First-principles data

Q: What does r2SCAN + spin-orbit coupling give for CsRhH4 [C2/c]?
A: The spin splitting of the valence band is 0.00 meV, the coefficient α of the SOC-induced valence-band spin splitting is 0.00 eV Å, the magnitude of the conduction-band spin splitting is 0.00 meV and the conduction-band spin-splitting coefficient α is 0.00 eV Å.

Task: estimate the r2SCAN + spin-orbit coupling result for KCeF5 [Immm].
Answer: spin splitting of the valence band 0.00 meV, coefficient α of the SOC-induced valence-band spin splitting 0.00 eV Å, magnitude of the conduction-band spin splitting 0.00 meV and conduction-band spin-splitting coefficient α 0.00 eV Å

Task: estimate the r2SCAN + spin-orbit coupling result for PbKCsO3 [Cmcm, #63].
Answer: spin splitting of the valence band 0.00 meV, coefficient α of the SOC-induced valence-band spin splitting 0.00 eV Å, magnitude of the conduction-band spin splitting 0.00 meV and conduction-band spin-splitting coefficient α 0.00 eV Å

Q: What does r2SCAN + spin-orbit coupling give for Ba7Cl2F12 [P-6, #174]?
A: The spin splitting of the valence band is 0.00 meV and the magnitude of the conduction-band spin splitting is 0.00 meV.

Q: What does r2SCAN + spin-orbit coupling give for AgBr3 [R-3m, #166]?
A: The spin splitting of the valence band is 0.00 meV, the coefficient α of the SOC-induced valence-band spin splitting is 0.00 eV Å, the magnitude of the conduction-band spin splitting is 0.00 meV and the conduction-band spin-splitting coefficient α is 0.00 eV Å.

Task: estimate the r2SCAN + spin-orbit coupling result for Ga3RbBr8 [C2/m, #12].
Answer: spin splitting of the valence band 0.00 meV, coefficient α of the SOC-induced valence-band spin splitting 0.00 eV Å, magnitude of the conduction-band spin splitting 0.00 meV and conduction-band spin-splitting coefficient α 0.00 eV Å

Q: What does r2SCAN + spin-orbit coupling give for Ba2OAtF [C2/m, #12]?
A: The spin splitting of the valence band is 0.00 meV, the coefficient α of the SOC-induced valence-band spin splitting is 0.00 eV Å, the magnitude of the conduction-band spin splitting is 0.00 meV and the conduction-band spin-splitting coefficient α is 0.00 eV Å.

Q: What does r2SCAN + spin-orbit coupling give for MgSeO4 [Cmce]?
A: The spin splitting of the valence band is 0.00 meV, the coefficient α of the SOC-induced valence-band spin splitting is 0.00 eV Å, the magnitude of the conduction-band spin splitting is 0.00 meV and the conduction-band spin-splitting coefficient α is 0.00 eV Å.

Task: estimate the r2SCAN + spin-orbit coupling result for Rb2NbOCl5 [I4mm].
Answer: spin splitting of the valence band 0.00 meV and magnitude of the conduction-band spin splitting 0.00 meV

Q: What does r2SCAN + spin-orbit coupling give for Al2ZnSe3S [P1, #1]?
A: The spin splitting of the valence band is 0.00 meV, the coefficient α of the SOC-induced valence-band spin splitting is 0.19 eV Å, the magnitude of the conduction-band spin splitting is 0.00 meV and the conduction-band spin-splitting coefficient α is 0.07 eV Å.

Q: What does r2SCAN + spin-orbit coupling give for YCsSe2 [P63/mmc, #194]?
A: The spin splitting of the valence band is 0.00 meV, the coefficient α of the SOC-induced valence-band spin splitting is 0.00 eV Å, the magnitude of the conduction-band spin splitting is 0.00 meV and the conduction-band spin-splitting coefficient α is 0.00 eV Å.

Task: estimate the r2SCAN + spin-orbit coupling result for C9H6O [P212121, #19].
Answer: spin splitting of the valence band 0.00 meV and magnitude of the conduction-band spin splitting 0.00 meV

Task: estimate the r2SCAN + spin-orbit coupling result for NbRhO4 [C2/m, #12].
Answer: spin splitting of the valence band 0.00 meV, coefficient α of the SOC-induced valence-band spin splitting 0.00 eV Å, magnitude of the conduction-band spin splitting 0.00 meV and conduction-band spin-splitting coefficient α 0.00 eV Å

Task: estimate the r2SCAN + spin-orbit coupling result for C8H9BrN2O [P21, #4].
Answer: spin splitting of the valence band 9 meV, coefficient α of the SOC-induced valence-band spin splitting 0.17 eV Å and magnitude of the conduction-band spin splitting 0.00 meV

Task: estimate the r2SCAN + spin-orbit coupling result for Li5SbS3I2 [Pnnm, #58].
Answer: spin splitting of the valence band 0.00 meV, coefficient α of the SOC-induced valence-band spin splitting 0.00 eV Å, magnitude of the conduction-band spin splitting 0.00 meV and conduction-band spin-splitting coefficient α 0.00 eV Å

Q: What does r2SCAN + spin-orbit coupling give for SrN3F [P21/m, #11]?
A: The spin splitting of the valence band is 0.00 meV, the coefficient α of the SOC-induced valence-band spin splitting is 0.00 eV Å, the magnitude of the conduction-band spin splitting is 0.00 meV and the conduction-band spin-splitting coefficient α is 0.00 eV Å.

Q: What does r2SCAN + spin-orbit coupling give for CsAg2SbSe4 [I222]?
A: The spin splitting of the valence band is 0.00 meV, the coefficient α of the SOC-induced valence-band spin splitting is 0.09 eV Å, the magnitude of the conduction-band spin splitting is 0.00 meV and the conduction-band spin-splitting coefficient α is 0.09 eV Å.

Task: estimate the r2SCAN + spin-orbit coupling result for RbBaSiO3(OH) [P21].
Answer: spin splitting of the valence band 0.00 meV and magnitude of the conduction-band spin splitting 0.00 meV

Task: estimate the r2SCAN + spin-orbit coupling result for Mg3B7O13F boracite.
Answer: spin splitting of the valence band 0.00 meV and magnitude of the conduction-band spin splitting 0.00 meV

Task: estimate the r2SCAN + spin-orbit coupling result for C16H18O2 [Fdd2, #43].
Answer: spin splitting of the valence band 0.00 meV and magnitude of the conduction-band spin splitting 0.00 meV

Task: estimate the r2SCAN + spin-orbit coupling result for La3SbO7 [P-1, #2].
Answer: spin splitting of the valence band 0.00 meV, coefficient α of the SOC-induced valence-band spin splitting 0.00 eV Å, magnitude of the conduction-band spin splitting 0.00 meV and conduction-band spin-splitting coefficient α 0.00 eV Å

Q: What does r2SCAN + spin-orbit coupling give for CaAl2Se2S2 [Cccm]?
A: The spin splitting of the valence band is 0.00 meV, the coefficient α of the SOC-induced valence-band spin splitting is 0.00 eV Å, the magnitude of the conduction-band spin splitting is 0.00 meV and the conduction-band spin-splitting coefficient α is 0.00 eV Å.

Q: What does r2SCAN + spin-orbit coupling give for C20H10Cl2N2O2 [P-1, #2]?
A: The spin splitting of the valence band is 0.00 meV, the coefficient α of the SOC-induced valence-band spin splitting is 0.00 eV Å, the magnitude of the conduction-band spin splitting is 0.00 meV and the conduction-band spin-splitting coefficient α is 0.00 eV Å.

Q: What does r2SCAN + spin-orbit coupling give for Na7O2(PO4) [Ibam]?
A: The spin splitting of the valence band is 0.00 meV, the coefficient α of the SOC-induced valence-band spin splitting is 0.00 eV Å, the magnitude of the conduction-band spin splitting is 0.00 meV and the conduction-band spin-splitting coefficient α is 0.00 eV Å.

Task: estimate the r2SCAN + spin-orbit coupling result for Ag2BaGeSe2S2 [C2, #5].
Answer: spin splitting of the valence band 0.00 meV, coefficient α of the SOC-induced valence-band spin splitting 0.06 eV Å and magnitude of the conduction-band spin splitting 0.00 meV

Task: estimate the r2SCAN + spin-orbit coupling result for C21H24O8S2 [P1, #1].
Answer: spin splitting of the valence band 0.00 meV and magnitude of the conduction-band spin splitting 0.00 meV

Q: What does r2SCAN + spin-orbit coupling give for HfLa2N2Se2 [I4/mmm, #139]?
A: The spin splitting of the valence band is 0.00 meV, the coefficient α of the SOC-induced valence-band spin splitting is 0.00 eV Å, the magnitude of the conduction-band spin splitting is 0.00 meV and the conduction-band spin-splitting coefficient α is 0.00 eV Å.

Q: What does r2SCAN + spin-orbit coupling give for GaHg2LiS4 [I-42m, #121]?
A: The spin splitting of the valence band is 8 meV, the coefficient α of the SOC-induced valence-band spin splitting is 0.20 eV Å, the magnitude of the conduction-band spin splitting is 0.00 meV and the conduction-band spin-splitting coefficient α is 0.09 eV Å.

Task: estimate the r2SCAN + spin-orbit coupling result for SrSnO3 [C2/c].
Answer: spin splitting of the valence band 0.00 meV, coefficient α of the SOC-induced valence-band spin splitting 0.00 eV Å, magnitude of the conduction-band spin splitting 0.00 meV and conduction-band spin-splitting coefficient α 0.00 eV Å

Task: estimate the r2SCAN + spin-orbit coupling result for C11H11NO5Zn [P-1, #2].
Answer: spin splitting of the valence band 0.00 meV, coefficient α of the SOC-induced valence-band spin splitting 0.00 eV Å, magnitude of the conduction-band spin splitting 0.00 meV and conduction-band spin-splitting coefficient α 0.00 eV Å

Q: What does r2SCAN + spin-orbit coupling give for NaHF2 [R-3m, #166]?
A: The spin splitting of the valence band is 0.00 meV, the coefficient α of the SOC-induced valence-band spin splitting is 0.00 eV Å, the magnitude of the conduction-band spin splitting is 0.00 meV and the conduction-band spin-splitting coefficient α is 0.00 eV Å.

Q: What does r2SCAN + spin-orbit coupling give for AlIn2ScO6 [R3, #146]?
A: The spin splitting of the valence band is 2 meV and the magnitude of the conduction-band spin splitting is 0.00 meV.